First-principles data

Calculations on Mn2CoZn(110) surface [F-43m] (4.0 Å film) with PBEsol+SOC yield a γ_surf of 2.28 J m⁻².
Calculations on PtNi2(001) surface [I4_1/amd] (22.0 Å film) with PET-OMat-S (machine-learned potential) yield a γ_surf of 1.99 J m⁻².
Calculations on ZrSnO4(001) surface [C2/c] (3.8 Å film) with SevenNet-0 (machine-learned potential) yield a γ_surf of 0.79 J m⁻².
With r²SCAN+rVV10, we obtain for Zr2Co3Si4(110) surface [Cmce] (9.6 Å film) (remark: doubtful: it includes the strain energy of another functional's geometry) a γ_surf of 2.61 J m⁻².
With r²SCAN+rVV10, we obtain for NiCuF6(11-20) surface [R-3] (12.2 Å film) (remark: doubtful: it includes the strain energy of another functional's geometry) a γ_surf of 1.07 J m⁻².
Calculations on MgY4Te5(100) surface [I4/m] (9.6 Å film) with mBEEF (remark: doubtful: it includes the strain energy of another functional's geometry) yield a γ_surf of 0.39 J m⁻².
With DFT-r2SCAN, we obtain for SrMgGe(001) surface [Pnma] (8.5 Å film) a γ_surf of 0.74 J m⁻².
Calculations on the (11-20) surface of CaMg5P4 [P-3m1] (4.2 Å film) with DFT-PBEsol yield a γ_surf of 0.88 J m⁻².